DFT results

## UNi2 (Cmcm)
SevenNet-0 (machine-learned potential) results
remark: without LO-TO splitting
maximum zone-center phonon frequency (no LO-TO splitting): 240 1/cm

## C₂₂H₁₄ (pentacene) (P1̄), 1 GPa
rVV10 results
remark: doubtful: the cell isn't fully relaxed; without LO-TO splitting
maximum zone-center phonon frequency (no LO-TO splitting): 3123 1/cm

## BaSr2Ti3O9 (P4/mmm), +3% biaxial strain in the (100) plane, other dimensions held
PBEsol results
remark: without LO-TO splitting
maximum zone-center phonon frequency (no LO-TO splitting): 671 1/cm

## CaScTl6 (P4/mmm)
PET-OMat-S (machine-learned potential) results
remark: without LO-TO splitting
maximum zone-center phonon frequency (no LO-TO splitting): 139 1/cm

## HfWCSi (R3m)
SevenNet-l3i5 (machine-learned potential) results
remark: without LO-TO splitting
maximum zone-center phonon frequency (no LO-TO splitting): 562 1/cm

## Ge2Sn3S6Se4 (P3m1)
PET-OMat-S+D3(BJ) (machine-learned potential) results
remark: without LO-TO splitting
maximum zone-center phonon frequency (no LO-TO splitting): 354 1/cm

## titanium niobium germanide Ti₂NbGe₂ (P4/mbm)
PBEsol results
remark: without LO-TO splitting
maximum zone-center phonon frequency (no LO-TO splitting): 332 1/cm

## hcp Mg (P63/mmc)
LDA results
remark: without LO-TO splitting
maximum zone-center phonon frequency (no LO-TO splitting): 256 1/cm
lab value: highest zone-centre phonon 7.23 THz (hcp, 290 K, Γ3+ mode, from force-constant fit to measured phonon data)